formula  space group  case  method  O vacancy migration barrier for 3D diffusion (machine-learning potential) [eV]
ordered Cd0.75Zn0.25O  P-43m  ion: O, by: vacancy, directions: 3  a learned potential (on structures that it relaxed and DFT didn't)  0.96
LaNdO3  P3m1  ion: O, by: vacancy, directions: 3  a learned potential (on structures that it relaxed and DFT didn't)  1.00
orthorhombic LaYO3  Pnma  ion: O, by: vacancy, directions: 3  a learned potential (on structures that it relaxed and DFT didn't)  0.54
scheelite-type O4VY  I4_1/a  ion: O, by: vacancy, directions: 3  a learned potential (on structures that it relaxed and DFT didn't)  1.14